Simulation summary

interstitial C at the Σ3 (111)[1-10] symmetric tilt grain boundary in bcc Mo (one C atom per 0.17 nm² of boundary, pulled along its normal at 0 K with the lateral lattice held, 30-site bicrystal 4.5 Å across at its narrowest with boundaries 14 Å apart, strain counted from the clean bicrystal's length) was studied in DFT (r2SCAN) (remark: a rearranged structure's, as it gave way in part first, so it may depend much on the loading steps), where its distance between the C-Mo neighbours that the load stretches most (at the highest stress) equals 3.81 Å, its radius of the largest void, to the nearest nucleus (at the highest stress) equals 2.3 Å and its largest lateral slip between neighbouring atoms (at the highest stress) equals 1.4 Å.